Calculated properties

* N on O's site near the interface of amorphous SiO2 on amorphous InGaZnO4, 1.1 Å into the amorphous InGaZnO4 from interface 2: TASK (remark: one site in one model; the glass itself may hold the carrier; the defect moves or rebonds away from this site; an unsure charge correction; the same calculation in HSE06 missed its lab check) thermodynamic transition level ε(+4/-1) relative to the valence band maximum of amorphous InGaZnO4 0.64 eV
* gaseous Zr(OtBu)3, name: tris(tert-butoxo)zirconium: binary-encounter-Bethe (BEB) theory on G0W0 levels//ωB97X-D3(BJ) (remark: not checked against measurements) rate coefficient for ionization by electron impact (Maxwell–Boltzmann distribution, k_BT_e = 2 eV) 2e-15 m³/s, rate coefficient for ionization by electron impact (Maxwell–Boltzmann distribution, k_BT_e = 3 eV) 1.1e-14 m³/s, rate coefficient for ionization by electron impact (Maxwell–Boltzmann distribution, k_BT_e = 5 eV) 6.5e-14 m³/s, rate coefficient for ionization by electron impact (Maxwell–Boltzmann distribution, k_BT_e = 10 eV) 3.2e-13 m³/s
* gas-phase dissociation Pd(OH)(Me-amd) → Pd(Me-amd) + OH, Me-amd: N,N'-dimethylacetamidinato: PBE0-D3(BJ)//ωB97X-D3(BJ) (remark: not checked against measurements) 0 K bond dissociation energy 2.91 eV
* amorphous In-Ga-Zn oxide (In:Ga:Zn = 5:1:3), In atom (with a share of the trapped electrons; neighbours O at 2.18, 2.19, 2.28, 2.31 and 2.52 Å; nearest metal In at 2.91 Å; 1.89 Å from the defect) at an O vacancy with one H 2.5 Å away (charge -1; as H on metal; the missing O was bonded to 2 In, 1 Ga and 1 Zn; the metals nearest to the vacant site are In at 1.8 Å, In at 1.9 Å, In at 2.7 Å, In at 3.3 Å and Ga at 3.6 Å): r2SCAN ΔSCF (remark: not checked against measurements; a learned potential made the glass; it may ionize in a larger cell; metals trap two of the electrons, and in HSE06 such forms are almost never as stable as charge +1; without the cell's charged background, about 0.2 eV higher per unit of positive charge) In 3d core-level binding energy shift relative to the In average in the defect-free film -0.37 eV
* the aqueous cleavage of the Si-Br bond of Si(SiH3)3-Br (a cluster model of silicon after a halogen's etch) by water, 4 further explicit waters, in pure water, associative path: r2SCAN-D4/SMD//B3LYP-D4 (remark: this method missed its lab check; in ωB97M-V/SMD it lies below a neighboring minimum, so is no barrier from that side) Gibbs free energy ΔG at 25 °C of the second transition state, in which the Si–Br bond breaks and H is transferred, referenced to infinitely separated reactants 8.6 kJ/mol
* amorphous InGaZnO_x (In/Ga/Zn molar ratio 2/3/1), O atom (bonded to 1 In and 2 Ga; 2.75 Å from the defect) at an O vacancy (charge +2; the missing O was bonded to 2 In and 2 Ga; nearest metals Ga at 2.4 Å, In at 2.5 Å, Ga at 2.6 Å, In at 2.9 Å and In at 3.6 Å): r²SCAN (remark: not checked against measurements; a learned potential made the glass; without the cell's charged background, about 0.2 eV higher per unit of positive charge; with the core hole its sign may differ) initial-state O 1s binding energy relative to the average for oxygen in the defect-free film 0.47 eV, initial-state O 1s core-level binding energy shift relative to the same atom in the defect-free structure 0.14 eV
* bare hexagonal La2O3(0001), C atom (in C5H7O2; bonded to H and 2 C) of reacted acetylacetone (enol) (split into C5H7O2 (on La) and H (on O)), coverage 0.83 per nm²: r2SCAN+rVV10 (remark: other products may be lower) C-H bond distance 1.08 Å, r(C-C) 1.41 Å, vertical distance above the highest heavy atom of the adsorbate-free surface 2.6 Å
* elementary step MoN(CO)2* → Mo(CO)2* + N* over Mo/N-terminated β-Mo2N(001): RPBE//rev-vdW-DF2 activation energy from the adsorbed reactant 0.77 eV
* baddeleyite (zirconium dioxide), C–Al defect pair (C_O–Al_Zr), charge 0, spin 1/2, on the O site with 3 Zr at a mean 2.09 Å, about C1 symmetry, nucleus: Zr with 7 O at 2.03 to 2.34 Å, 3.31 Å from the atom with the most spin: DD-PBE0 on HSE06 geometries (remark: this charge is never the stable one; the isotropic part is numerically unsure by about 3 MHz; the isotropic part lacks core polarization) ⁹¹Zr isotropic hyperfine coupling constant -9.17 MHz
* one Au adatom on the Al(111) surface biaxially compressed by 3%: transition-state theory on r2SCAN+rVV10 (remark: not checked against measurements) hop frequency per pathway in the easiest direction at 25 °C 1e+10 s⁻¹, hop frequency per pathway in the easiest direction at 100 °C 2.7e+10 s⁻¹
* layered hexagonal (held flat) ZnO with Cd on 25% of the cation sites, clamped to the wurtzite phase's (0001) plane at +3% biaxial strain, one quasi-random Zn36Cd12O48 cell: PBEsol (remark: the same calculation in HSE06 missed its lab check) calculated energy band gap (counting any defect levels) 0.53 eV
* amorphous Ga-Zn oxide (Ga:Zn = 1:1), Ga atom (with a share of the trapped electrons; neighbours O at 1.85, 1.96 and 2.31 Å; nearest metal Zn at 2.47 Å; 2.63 Å from the defect) at an O vacancy holding one H (charge -1; as H on metal; the missing O was bonded to 2 Ga and 1 Zn; nearest metals Ga at 1.9 Å, Zn at 2.1 Å, Ga at 2.6 Å, Zn at 3.0 Å and Zn at 3.1 Å): r2SCAN ΔSCF (remark: not checked against measurements; a learned potential made the glass; metals trap two of the electrons; without the cell's charged background, about 0.2 eV higher per unit of positive charge) Ga 2p core-level binding energy shift relative to the Ga average in the defect-free film -0.20 eV
* LaF3 (0001), ligand transfer F* + HI → I* + HF, which hands I to a top La atom (originally bonded to 9 F), lateral cell area of 1.33 nm²: r2SCAN+rVV10 (remark: other bonds change too; the saddle may be that of another motion) I-La separation at the saddle point (bond formed in the reaction) 3.43 Å, H-F separation at the saddle point (bond formed in the reaction) 1.05 Å, interatomic H-I distance in the activated complex (bond cleaved by the reaction) 1.99 Å, ν_imag of the transition state (lower bound) 18 cm^-1
* bare Pt(111), reaction MoCl5 → MoCl4* + Cl* (dissociative adsorption), 1.07 nm² cell: rev-vdW-DF2//r2SCAN+rVV10 (remark: not checked against measurements; its electronic state is in doubt) adsorption energy before reaction, E(adsorbed) − E(separated) -2.52 eV, reaction energy ΔE, separated reactants → product -2.58 eV
* gaseous Se(OH)(OMe), name: hydroxo(methoxo)selenium: G0W0@ωB97X-D3(BJ)//ωB97X-D3(BJ) BE of occupied level 1 (levels counted from the highest, degeneracies grouped) 8.9 eV, BE of occupied level 2 (levels counted from the highest, degeneracies grouped) 11.1 eV, BE of occupied level 3 (levels counted from the highest, degeneracies grouped) 11.7 eV, BE of occupied level 4 (levels counted from the highest, degeneracies grouped) 13.1 eV, BE of occupied level 5 (levels counted from the highest, degeneracies grouped) 13.8 eV, BE of occupied level 6 (levels counted from the highest, degeneracies grouped) 15.2 eV
* reaction Hf(N(CH3)2)(Cp)* → Hf(N(CH3)2)* + (Cp)* on Si-terminated HfSi(210) (axes b < c < a): optB88-vdW//rev-vdW-DF2 (remark: this method puts whole depositions too far uphill) reaction energy for separately adsorbed reactants and products 1.46 eV
* cassiterite (tin dioxide), substitutional Ga on the Sn site, N↑ − N↓ equivalent to 1 μB at q = 0 and 0 μB at q = -1: DD-r2SCAN configuration coordinate displacement ΔQ for the 0/-1 transition 3.27 amu^½ Å, largest atomic displacement between the 0 and -1 charge states 0.22 Å
* Ta3B4 (space group Immm), averaged over orientations, single crystal with fully diffuse surfaces: r2SCAN + a Boltzmann size-effect model (remark: not checked against measurements; its bulk resistivity comes from a calculation that missed its lab check) electrical resistivity at T = 295 K for a square cross-section interconnect line with 5 nm width 30.7 μΩ·cm, electrical resistivity at T = 295 K for a square cross-section interconnect line with 10 nm width 20.1 μΩ·cm, electrical resistivity at T = 295 K for a square cross-section interconnect line with 20 nm width 14.7 μΩ·cm, electrical resistivity at T = 295 K for a square cross-section interconnect line with 50 nm width 11.5 μΩ·cm
* trigonal tin disulfide (space group No. 164), 1T phase, [2-1-10] uniaxial tensile loading, remaining stresses relaxed to zero: r2SCAN+rVV10 (remark: on a k-mesh that may miss the band edges; past the first instability in r2SCAN+rVV10) calculated band gap at 32.5% tensile strain 0.07 eV, calculated band gap at 35% tensile strain 0.12 eV
* borophosphosilicate glass with three B and two P to 14 Si (modelled as Si28B6P4O75), reaction B-O + H2S → B-SH + H-O of one molecule with one B-O bond, at one 1.36 Å bond picked for a low product, with the attacked B bonded to 3 O, and the leaving O to 1 B and 1 Si at an angle of 149° to the bond: transition-state theory on r2SCAN+rVV10 (remark: not checked against measurements; the glass is a bond-switching model; no tunnelling or back reaction) log₁₀(k_0/s⁻¹) at 25 °C, with the zero-point term absorbed into the prefactor k_0 13.2, log10(k/s⁻¹) at 400 °C, with the molecule already next to the bond -0.8, log10(r/s⁻¹) for the per-bond rate r at 400 °C and an equilibrium gas pressure of 1 bar -6.2, log₁₀(k_0/s⁻¹) at 400 °C, with the zero-point term absorbed into the prefactor k_0 12.4, log10(k/s⁻¹) at 900 °C, with the molecule already next to the bond 4.6, log10(r/s⁻¹) for the per-bond rate r at 900 °C and an equilibrium gas pressure of 1 bar -1.3
* the reaction Ni(CH2CHCH2)(Cp)* → Ni(CH2CHCH)(Cp)* + H* on Ni/Si-terminated NiSi(111) precovered with 1.7 CH2CHCH2 per nm², 1.16 nm² cell: harmonic transition-state theory on RPBE//rev-vdW-DF2 (remark: may be too fast, as any rise to the separated fragments isn't counted) log10 of the forward rate coefficient in s⁻¹ at 200 °C 2.1, log10 of the forward rate coefficient in s⁻¹ at 300 °C 4.0, log10 of the forward rate coefficient in s⁻¹ at 400 °C 5.4, common logarithm of the reaction probability per surface collision from the gas phase at 300 °C, layer blocking not included -11.8
* wurtzite BeO (space group P63mc), Li on Be's site next to a vacancy of Be, in its lowest form at each charge: r²SCAN (remark: not checked against measurements) lowest principal value of the elastic dipole tensor for q = -1, E_F = E_VBM (positive = expansive) 2.6 eV, intermediate principal double-force moment of the defect (elastic dipole, positive = expansive), charge -1, Fermi level at the top of the valence band 11.5 eV, largest principal elastic dipole component, q = -1, Fermi level referenced to and set at the VBM (positive sign for lattice dilation) 16.0 eV
* ZnO (wurtzite), Cd content 8.33% of cation sites, single-domain (0001) epitaxial film, -1% biaxial strain, alloy modeled by one Zn44Cd4O48 SQS: PBEsol (remark: not checked against measurements; the gap is narrow, which makes responses unsure) stiffness coefficient C11 195 GPa, stiffness coefficient C12 125 GPa, stiffness coefficient C13 113 GPa, stiffness coefficient C33 223 GPa, stiffness coefficient C44 32 GPa
* clean (101) facet of anatase-phase TiO2, ordered monolayer of the thiol C6H6S (R-SH → RS* + H*, R = phenyl, H* on a surface anion), 5.17 molecules/nm², 2 per cell: BEEF-vdW on rev-vdW-DF2 geometries (remark: this kind of calculation missed its lab check; such changes were mostly too negative; not every molecule is bonded to the surface; protons moved, so the layer isn't quite the equation's product) work function change upon coating (vacuum level shift, no band bending) -1.29 eV